(10-10)-oriented Hf3Ir2RhAl3 surface (P-62m, no. 189), d_slab = 12.4 Å | r²SCAN+rVV10 | surface energy per unit area: 2.64 J/m2
orthorhombic PtSi (Pnma), (110) surface, 7.6 Å film | HISS (remark: doubtful: it includes the strain energy of another functional's geometry) | surface energy per unit area: 1.64 J/m2